Calculated properties

With r2SCAN, we obtain for a Zn atom (bonded to 5 O at 1.91 to 2.50 Å) in amorphous In-Ga-Zn oxide (In:Ga:Zn = 1:4:1) (defect-free, quenched sample 7) (remark: such values missed their lab check; a learned potential made the glass) a C_Q(⁶⁷Zn) of -29.1 MHz and a quadrupolar asymmetry of 0.83. Calculations on Osᵢ in ZrC (Fm3̄m, #225) with RPBE on r2SCAN geometries (remark: not checked against measurements) yield an Os defect formation energy (reference: elemental bulk Os) of 8.00 eV. With HSE06, we obtain for W on Ga's site in wurtzite GaN (P63mc) (charge +2, spin 1/2, about Cs symmetry, nucleus: N with 1 W at 1.94 Å and 3 Ga at 2.03 Å, 1.94 Å from the atom with the most spin) an isotropic hyperfine parameter A_iso of ¹⁴N of -2.74 MHz, a dipolar hyperfine coupling T of ¹⁴N (A∥ = A_iso + 2T) of 2.68 MHz, a C_Q(¹⁴N) of 0.71 MHz, a η_EFG of 0.27, a local spin population from Voronoi analysis of 0.052 electrons and a site-projected net spin of s character (PAW sphere) of -0.001 electrons. With B3LYP-D4/C-PCM with no outer waters, we obtain for aqueous [Ce(C5H8NO2)(H2O)7]²⁺ (tricapped trigonal prismatic, doublet, ligand bound by 1 amine N and 1 carboxyl O; ligand, in any protonation state: L-prolinate) a d(O–H) of the most positively charged hydrogen of 0.970 Å, a zero point energy E_ZP of 788.3 kJ/mol and a coordination number of the Ce center of 9. Calculations on the reaction CH3* → CH2* + H* on Si-terminated NbSi2(10-12) precovered with 7.8 CH3 per nm² (1.53 nm² cell) with harmonic transition-state theory on RPBE//rev-vdW-DF2 (remark: the surface itself rearranges; the layer rearranges into a higher form than its reference, and a lower one may exist; may include a further rebuilding of the surface) yield a base-10 logarithm of the forward reaction rate constant in s⁻¹ at 200 °C of 5.6, a base-10 logarithm of the forward reaction rate constant in s⁻¹ at 300 °C of 6.8 and a base-10 logarithm of the forward reaction rate constant in s⁻¹ at 400 °C of 7.7. With optB88-vdW//rev-vdW-DF2, we obtain for the reaction cyclo[CCH2CHCHCHCHCH2CH]* → cyclo[CCCH2CHCHCHCHCH2]* + H* on Al/Cu-terminated θ-CuAl2(101) (remark: the same calculation in rev-vdW-DF2 missed its lab check; the surface itself rearranges) an activation barrier relative to the adsorbed reactant of 1.40 eV. With HSE06-D3(BJ)//r2SCAN+rVV10 with a CCSD(T) cluster correction, we obtain for the etch step (*Ge)(*Si)GeCl2 + Cl(g) → (*Si)GeCl3 + *Ge• (Cl• breaking the Ge-Ge back bond; once the site has reacted with 1 Cl2) on Si₀.₅Ge₀.₅(100)-(2×1), with one Cl on each dimer atom (at a site where one Ge atom starts bonded to Cl at 2.18, Cl at 2.27, Si at 2.44, Ge at 2.53 Å, 1.22 nm² cell) (remark: this method missed its lab check on barriers; includes the strain of a crowded layer; one random arrangement of the alloy; semilocal DFT tends to lower or remove radicals' barriers; the saddle may be that of another motion; without the halogen atom's spin-orbit coupling) an E_TS relative to the separated reactants of -0.07 eV. Calculations on Ce_Zn in ZnO (charge +2) with r2SCAN yield a Ce-O bond length (3 nearest O atoms) of 2.13 Å, a longitudinal force constant Φ_L(Ce–O) for the 3 O atoms nearest to Ce of 10.2 eV/Å², a distance between Ce and its 4th closest O neighbour of 2.19 Å and a k_stretch(Ce–O) for the 4th nearest O of 7.8 eV/Å². Calculations on a surface Pt atom (bonded to 9 Pt, and to Si of the adsorbate; 0.2 Å above the adsorbate-free surface's top heavy atom) beside the adsorbed product of the step SiH2Cl2 → SiH2Cl* + Cl* on clean (111) surface of platinum (coverage 0.94 per nm²) with r2SCAN on r2SCAN+rVV10 geometries (remark: the program warned about the relaxation's electronic state; the product may have lower forms) yield a ground-state Bader charge of Pt of -0.62 e and a q_Bader(Pt) with the core hole (hole charge included) of -0.50 e. Calculations on the gas-phase protolysis NbCp(CO)4 + N2H4 → Nb(NH2NH)(CO)4 + CpH with PW6B95-D3(BJ)//ωB97X-D3(BJ) (remark: the same calculation in ωB97M-V missed its lab check on activation energies; the saddle lies below the separated products) yield an enthalpy of activation at 298 K (singlet pathway, from separated reactants) of 134.0 kJ/mol. With r2SCAN with HSE06 band edges, we obtain for Mo_Ga in Al₃GaP₄ (P4̄3m, #215) (an ordered alloy, in the growth that favours it most, with chemical potentials relative to the elements of -0.47 eV for Mo and -0.1 eV for Ga) (remark: an unsure finite-size correction; not checked against measurements) a formation energy (charge +3, Fermi level at VBM) of 2.31 eV. With r2SCAN+rVV10//rev-vdW-DF2, we obtain for the elementary step RhCl(CO)₂* + Al* → Rh(CO)₂* + AlCl* on Rh(100) (remark: this method puts whole depositions too far uphill) a ΔE_r (each adsorbed species calculated separately) of -0.57 eV.